DFT results

Pd4Au2Bi3 (space group C2/m) / DFT-r2SCAN / g(EF) 0.28 per eV per atom
TiAl3-type Pd3Tl (space group I4/mmm) / DFT-r2SCAN / g(EF) 0.33 per eV per atom
cubic CuIrTiHf (space group F-43m) / DFT-r2SCAN / g(EF) 0.85 per eV per atom
cubic NiFeZrHf (space group F-43m) / DFT-r2SCAN / g(EF) 0.95 per eV per atom
rhombohedral Ga2Zn2Ni3 (space group R-3m) / DFT-r2SCAN / g(EF) 0.28 per eV per atom
BaNiIrCu (space group R3m) / DFT-r2SCAN / g(EF) 0.42 per eV per atom
tetragonal Cu3Pt (space group I4/mmm) / DFT-r2SCAN / g(EF) 0.29 per eV per atom
tetragonal InPtRhHf (space group I-4m2) / DFT-r2SCAN / g(EF) 0.18 per eV per atom
orthorhombic Al5Pd6Hf (space group Immm) / DFT-r2SCAN / g(EF) 0.36 per eV per atom
tetragonal Ag2ZrHf3 (space group P4mm) / DFT-r2SCAN / g(EF) 0.40 per eV per atom
Tl2Co3AcF12 (space group R-3) / r2SCAN+U / g(EF) 0.25 per eV per atom
orthorhombic BaSbAs (space group Amm2) / r2SCAN+rVV10 / g(EF) 0.28 per eV per atom